| Formula | Symmetry | System | Method | Result |
|---|---|---|---|---|
| TiAl | P-6m2 | 3 + 3 superlattice | PBEsol | average DOS within approximately ±0.4 eV of the Fermi level 0.907 states/eV per atom; intraband plasma frequency ωp (isotropic average) 4.320 eV; unscreened plasma energy in the basal plane 4.646 eV; Drude ħω_p (c-axis component) 3.580 eV; direction-averaged ρλ 9.841 10⁻¹⁶ Ω m²; basal-plane ρλ 8.896 10⁻¹⁶ Ω m² |
| Li₂AlZn | F4̄3m, No. 216 | (1,1) superlattice | PBE+D4 | average DOS within approximately ±0.4 eV of the Fermi level 0.234 states/eV per atom |
| SrPb | P4/mmm | - | r²SCAN | average DOS within approximately ±0.4 eV of the Fermi level 0.415 states/eV per atom |
| RuRhAl₂ | P4/mmm, No. 123 | (2,2) superlattice | PBEsol | average DOS within approximately ±0.4 eV of the Fermi level 0.415 states/eV per atom |
| rock-salt YSe | - | - | LDA | average DOS within approximately ±0.4 eV of the Fermi level 0.448 states/eV per atom |
| A15 Nb₃Sn | - | - | r²SCAN | average DOS within approximately ±0.4 eV of the Fermi level 1.123 states/eV per atom |
| TaW | P4/nmm, No. 129 | (2,2) superlattice | WC | average DOS within approximately ±0.4 eV of the Fermi level 0.622 states/eV per atom |
| Cu | Fm-3m | - | PBE | average DOS within approximately ±0.4 eV of the Fermi level 0.338 states/eV per atom |
| HfTa₃B₈ | P6/mmm, No. 191 | - | PBEsol | average DOS within approximately ±0.4 eV of the Fermi level 0.275 states/eV per atom; Hill shear modulus 220.8 GPa; Hill Young's modulus EH 534.0 GPa; C11 621.2 GPa; C12 127.9 GPa; C13 200.7 GPa |
| Mo3W | Fm-3m | - | LAK | average DOS within approximately ±0.4 eV of the Fermi level 0.505 states/eV per atom; mixing enthalpy (reference states: Mo and W, both in space group Im3̄m) -4.230 meV per atom |
| ordered Hf₀.₅Ti₀.₅C | P4/mmm, No. 123 | - | PBE | average DOS within approximately ±0.4 eV of the Fermi level 0.162 states/eV per atom; ΔH_mix relative to TiC (Fm3̄m) and HfC (Fm3̄m) 68.15 meV per atom |
| Ni₃RhAl₄ | Im3̄m, No. 229 | - | PBEsol | average DOS within approximately ±0.4 eV of the Fermi level 0.500 states/eV per atom; highest Γ-point phonon frequency of the simulation cell 380.0 cm-1; ΔH_mix relative to NiAl (Pm3̄m) and RhAl (Pm3̄m) 36.85 meV per atom |